DFT results

At the DFT-r2SCAN level, Ga₇P₂As₃Sb₂ in No. 8 (under 0.5 GPa pressure) shows a lattice constant a of 28.93 Å, a lattice constant b of 4.049 Å, a lattice constant c of 5.712 Å, a density of 5.155 g/cm³, a mean distance to the nearest neighbour of 2.436 Å and a shortest distance from As to its first shell of neighbours of 2.446 Å.

At the DFT-HSE06 level, ZnInGaSe₃Te in No. 1 shows a lattice constant a of 5.888 Å, a lattice constant b of 5.884 Å, a lattice constant c of 6.903 Å, a density of 5.221 g/cm³, a mean distance to the nearest neighbour of 2.488 Å and a shortest distance from Se to its first shell of neighbours of 2.425 Å.

According to r2SCAN+D3(BJ), BiSe₂ in No. 12 has a lattice constant a of 16.74 Å, a lattice constant b of 4.162 Å, a lattice constant c of 12.09 Å, a density of 7.301 g/cm³, a mean distance to the nearest neighbour of 2.606 Å and a β of the conventional cell of 127.6 °.

At the DFT-r2SCAN level, In₃Al₂As₃Sb₂ in No. 44 shows a lattice constant a of 4.332 Å, a lattice constant b of 4.332 Å, a lattice constant c of 30.55 Å, a density of 5.021 g/cm³ and a mean distance to the nearest neighbour of 2.612 Å.

According to DFT-r2SCAN, ScZr2Au3Al3 in Amm2 has a lattice constant a of 4.114 Å, a lattice constant b of 11.78 Å, a lattice constant c of 6.872 Å, a density of 8.972 g/cm³, a mean distance to the nearest neighbour of 2.704 Å and a shortest distance from Zr to its first shell of neighbours of 2.874 Å.

According to DFT-r2SCAN, Ca₄Co₃Ir₃Pb₂ in No. 166 ((0001) biaxial strain, ε = +1%) has a lattice constant a of 5.546 Å, a lattice constant c of 26.91 Å, a density of 9.230 g/cm³, a mean distance to the nearest neighbour of 2.858 Å, a shortest distance from Ca to its first shell of neighbours of 3.024 Å and a longest distance from Ca to its first shell of neighbours of 3.549 Å.

At the DFT-HSE06 level, Pb4SnS2Se3 in R-3m shows a lattice constant a of 4.284 Å, a lattice constant c of 52.50 Å, a density of 7.453 g/cm³ and a mean distance to the nearest neighbour of 3.008 Å.

According to DFT-PBEsol, Li₂CdGe in No. 225 has a lattice constant a of 6.342 Å, a density of 5.179 g/cm³ and a mean distance to the nearest neighbour of 2.746 Å.